Simulation summary

formula & case & theory & remark & result \\
\hline
Si4O5N2 in non-crystalline form & reaction Si-O + HCl → Si-Cl + H-O of one molecule with one Si-O bond, for one representative 1.62 Å Si–O bond, attacked Si coordinated by 3 O and 1 N, leaving O by 2 Si, Si–O–Si angle 124° & transition-state theory on r2SCAN+rVV10 & not checked against measurements; a learned potential made the glass; the attacked bond doesn't fully break; no tunnelling or back reaction & log10(A/s⁻¹) at 900 °C (ZPE term included in A) 12.6 \\
hydrogenated amorphous SiC with 42 atomic percent hydrogen (simulated as Si40C44H60) & reaction Si-C + HBr → Si-Br + H-C of one molecule with one Si-C bond, at one 1.88 Å bond picked as typical, with the attacked Si bonded to 3 C and 1 Si, and the leaving C to 2 H and 2 Si at angles of 101°, 113° and 116° to the bond & transition-state theory on r2SCAN+rVV10 & not checked against measurements; the glass is a bond-switching model; other bonds change too; a higher saddle may lie on the way; no tunnelling or back reaction & log10(A/s⁻¹) at 25 °C (ZPE term included in A) 14.4; decadic logarithm of the rate coefficient in s⁻¹ for a molecule in the site neighbouring the bond at 400 °C 10.1; log10 of the reaction rate per bond in s⁻¹ at 400 °C, in equilibrium with the gas at 1 bar -10.7; log10(A/s⁻¹) at 400 °C (ZPE term included in A) 13.7; decadic logarithm of the rate coefficient in s⁻¹ for a molecule in the site neighbouring the bond at 900 °C 11.4; log10 of the reaction rate per bond in s⁻¹ at 900 °C, in equilibrium with the gas at 1 bar -3.7 \\
low-k organosilicate glass (SiCOH) with a 1:1 CH3:Si ratio (Si22C22O33H66 supercell) & reaction Si-CH3 + HBr → Si-Br + CH4 of one molecule with one Si-CH3 bond, representative scissile bond of 1.84 Å, attacked Si center bearing 3 O and 1 C, departing C bearing 3 H and 1 Si, angled 109°, 112° and 112° from that bond & transition-state theory on r2SCAN+rVV10 & not checked against measurements; the glass is a bond-switching model; no tunnelling or back reaction & log10(A/s⁻¹) at 25 °C (ZPE term included in A) 11.9; decadic logarithm of the rate coefficient in s⁻¹ for a molecule in the site neighbouring the bond at 400 °C -2.3; log10 of the reaction rate per bond in s⁻¹ at 400 °C, in equilibrium with the gas at 1 bar -6.1; log10(A/s⁻¹) at 400 °C (ZPE term included in A) 12.3; decadic logarithm of the rate coefficient in s⁻¹ for a molecule in the site neighbouring the bond at 900 °C 4.0; log10 of the reaction rate per bond in s⁻¹ at 900 °C, in equilibrium with the gas at 1 bar -1.0 \\
compacted SiO2 glass & reaction Si-O + NH3 → Si-NH2 + H-O of one molecule with one Si-O bond, attack on the Si of an SiO4 unit at one 1.65 Å bond chosen for a low saddle point, leaving O shared by 2 Si with a bridging angle of 123° & transition-state theory on r2SCAN+rVV10 & not checked against measurements; the glass is a bond-switching model; no tunnelling or back reaction & log10(A/s⁻¹) at 25 °C (ZPE term included in A) 14.6; decadic logarithm of the rate coefficient in s⁻¹ for a molecule in the site neighbouring the bond at 400 °C 7.3; log10 of the reaction rate per bond in s⁻¹ at 400 °C, in equilibrium with the gas at 1 bar 2.7; log10(A/s⁻¹) at 400 °C (ZPE term included in A) 13.8; decadic logarithm of the rate coefficient in s⁻¹ for a molecule in the site neighbouring the bond at 900 °C 9.8; log10 of the reaction rate per bond in s⁻¹ at 900 °C, in equilibrium with the gas at 1 bar 3.7 \\
Si32P4O74 model of phosphosilicate glass with one phosphorus atom per eight silicon atoms & reaction Si-O + CH3OH → Si-OCH3 + H-O of one molecule with one Si-O bond, one typical bond, r = 1.61 Å, θ(Si–O–Si) = 132°, nearest neighbors of attacked Si: 4 O, of leaving O: 2 Si & transition-state theory on r2SCAN+rVV10 & not checked against measurements; the glass is a bond-switching model; no tunnelling or back reaction & log10(A/s⁻¹) at 25 °C (ZPE term included in A) 12.5; decadic logarithm of the rate coefficient in s⁻¹ for a molecule in the site neighbouring the bond at 400 °C -5.6; log10 of the reaction rate per bond in s⁻¹ at 400 °C, in equilibrium with the gas at 1 bar -9.3; log10(A/s⁻¹) at 400 °C (ZPE term included in A) 11.8; decadic logarithm of the rate coefficient in s⁻¹ for a molecule in the site neighbouring the bond at 900 °C 1.5; log10 of the reaction rate per bond in s⁻¹ at 900 °C, in equilibrium with the gas at 1 bar -3.7 \\
GeSe in non-crystalline form & reaction Ge-Ge + NH3 → Ge-NH2 + H-Ge of one molecule with one Ge-Ge bond, single bond picked as typical, 2.6 Å, attacked Ge with Se/Ge neighbour counts 3/1, leaving Ge with Se/Ge counts 2/1, angles 94° and 103° to the bond & transition-state theory on r2SCAN+rVV10 & not checked against measurements; a learned potential made the glass; other bonds change too; includes the molecule's move from another atom, where it may react more easily; the attacked bond doesn't fully break; no tunnelling or back reaction & log10(A/s⁻¹) at 25 °C (ZPE term included in A) 15.9; decadic logarithm of the rate coefficient in s⁻¹ for a molecule in the site neighbouring the bond at 400 °C 0.0; log10(A/s⁻¹) at 400 °C (ZPE term included in A) 14.3; decadic logarithm of the rate coefficient in s⁻¹ for a molecule in the site neighbouring the bond at 900 °C 5.7; log10(A/s⁻¹) at 900 °C (ZPE term included in A) 13.9 \\
amorphous GeO2 & reaction Ge-O + NH3 → Ge-NH2 + H-O of one molecule with one Ge-O bond, at one 1.76 Å bond picked as typical, with the attacked Ge bonded to O at 1.76, O at 1.76, O at 1.76 and O at 1.77 Å, and the leaving O to 2 Ge at an angle of 126° to the bond & transition-state theory on r2SCAN+rVV10 & not checked against measurements; a learned potential made the glass; other bonds change too; the highest of 2 saddles; includes the molecule's move from another atom, where it may react more easily; a higher saddle may lie on the way; no tunnelling or back reaction & log10(A/s⁻¹) at 25 °C (ZPE term included in A) 14.7; decadic logarithm of the rate coefficient in s⁻¹ for a molecule in the site neighbouring the bond at 400 °C -0.9; log10(A/s⁻¹) at 400 °C (ZPE term included in A) 13.5; decadic logarithm of the rate coefficient in s⁻¹ for a molecule in the site neighbouring the bond at 900 °C 4.9; log10(A/s⁻¹) at 900 °C (ZPE term included in A) 13.2 \\